Calculated properties

Ba₂PdGa (P2₁/m, #11) was studied in r2SCAN meta-GGA, where its formation energy per atom equals -0.53 eV per atom.
Ba3VO5 (I4/mcm) was studied in r2SCAN+U (remark: the magnetic order is undecided), where its maximum atomic magnetic moment μ_max equals 0.71 μB, its magnetization equals 0.00 T and its energy by which FM order is favored over the best competing order equals 0.0 meV per magnetic atom.
CsMg₆Ti₁₁Cd₃ZnB₃₀ (Cm, #8) was studied in r2SCAN meta-GGA, where its mass per unit volume equals 4.05 g/cc, its energy relative to competing phases equals 58 meV/atom, its cohesive energy Ec equals 5.57 eV per atom and its N(EF) equals 0.17 per eV per atom.
Within r2SCAN meta-GGA, VMo₆S₈ (P1, #1) is found to have a formation energy per atom of -0.84 eV per atom.
Zn₃B₇As₂N₇ (P3, #143) was studied in r2SCAN meta-GGA, where its formation energy per atom equals -0.98 eV per atom.
The (010) surface of CaAlGeN3 (Cc) was studied in band alignment in G0W0 (on r2SCAN's bands), where its G0W0 ionization potential of the most stable surface equals 6.38 eV and its depth of the G0W0 conduction band minimum below the vacuum level at the most stable surface equals 1.28 eV.
Within HSE06 hybrid DFT, TiSi₂(BH₄)₄F₈ (F4̄3m, #216) is found to have a theoretical electronic band gap of 5.40 eV.
A (010)-oriented surface of LiZnSnSbO₆ (Pnn2, #34) (atoms: as cut) was studied in band alignment in G0W0 (on r2SCAN's bands), where its quasiparticle ionisation energy (IE) from G_0W_0 equals 10.33 eV and its EA (G0W0) equals 5.90 eV.
Within r2SCAN meta-GGA, spinel Y2CdS4 (Fd-3m) is found to have a V/N of 25.4 Å³/atom.
Within GGA-PBEsol, Nb4VS4 (C2/m) is found to have a theoretical electronic band gap of 0.00 eV.
Zr₃Co₄Si₄ (I4/mmm, #139) was studied in DFT-LDA, where its bulk elastic modulus equals 199 GPa.
The (110) surface of NaBiTi2O6 (I4mm) was studied in r2SCAN meta-GGA, where its specific surface energy equals 0.91 J m⁻².
Within r2SCAN meta-GGA, IrRe₂O₆ (P4₂/mnm, #136) is found to have a total magnetic moment per atom of 0.00 μB/atom.
A (110)-oriented surface of Ba₂GaTaO₆ (Fm3̄m, #225) was studied in r2SCAN meta-GGA, where its ionization potential (IP) equals 6.09 eV.
As measured, Al2S3 (P61) has a band gap of 4.1 eV. Al2S3 (R3m) was studied in GW (G0W0 from r2SCAN), where its theoretical electronic band gap equals 3.42 eV.
RbSb (P2₁/c, #14) was studied in r2SCAN+rVV10, where its modulus of elasticity in shear equals 7 GPa and its tensile modulus equals 18 GPa.
DyPdIn (P6̄2m, #189) was studied in r2SCAN meta-GGA, where its V/N equals 21.6 Å³/atom.
Within r2SCAN meta-GGA, Ni₃Al₂Si₃ (R3m, #160) is found to have a formation energy per atom of -0.49 eV per atom.
A (100)-oriented surface of Si₃As₂H₆ (I2₁3, #199) was studied in r2SCAN meta-GGA (remark: perhaps lowered by a distortion), where its specific surface energy equals 0.34 J m⁻².
A (114)-oriented surface of B₄AsP₃ (I4̄2m, #121) was studied in r2SCAN meta-GGA (remark: may be polar), where its specific surface energy equals 2.25 J m⁻².
Within r2SCAN+rVV10, Ta₄S (P4/nmm, #129) is found to have an E_exf of 42.9 meV/Å^2 and an exfoliation energy E_exf (dispersion term omitted) of 12.1 meV/Å^2.
WFeAl4 (P4/mmm) was studied in r2SCAN meta-GGA, where its mass per unit volume equals 6.86 g/cc, its cohesive energy Ec equals 4.58 eV per atom and its N(EF) equals 0.446 per eV per atom.
Zr₄Ni₄Sn₃Sb (P4̄3m, #215) was studied in r2SCAN+rVV10, where its mass per unit volume equals 7.92 g/cc, its cohesive energy Ec equals 5.50 eV per atom and its N(EF) equals 0.269 per eV per atom.
Within r2SCAN meta-GGA, vaterite-type YBO3 (C2/c) is found to have a formation energy per atom of -3.37 eV per atom.
Within r2SCAN+rVV10, the (0001) surface of CsScSe2 (P63/mmc) is found to have an ionization potential (IP) of 1.34 eV.
CsIn₄As₃Se₂ (P4̄m2, #115) was studied in DD-r2SCANH with spin-orbit coupling, where its DD-r2SCANH minimum direct gap minus fundamental gap equals 0.00 eV.
Within HSE06 hybrid DFT, RbLiSc₂O₄ (P6₃/mmc, #194) is found to have a theoretical smallest valence-to-conduction band separation at the same k-point of 5.90 eV and a mass per unit volume of 4.16 g/cc.
Within r2SCAN meta-GGA, Ag₂Hg₂SiSe₃S₂ (C2, #5) is found to have a V/N of 24.9 Å³/atom.
Mg₃Be₈Al₆Si₂N₁₆ (P3̄m1, #164) was studied in r2SCAN meta-GGA, where its V/N equals 8.9 Å³/atom.
Within r2SCAN meta-GGA, Ti₆O₁₁ (C2/m, #12) is found to have a bulk elastic modulus of 187 GPa.
Mg4InSbTe4 (Imm2) was studied in HSE06 hybrid DFT, where its theoretical smallest valence-to-conduction band separation at the same k-point equals 2.17 eV, its mass per unit volume equals 4.10 g/cc and its energy relative to competing phases equals 48 meV/atom.
Within r2SCAN meta-GGA, a (010)-oriented surface of WMo₂Ni₃Pd₃ (Ama2, #40) (without spin polarization) is found to have a specific surface energy of 2.40 J m⁻².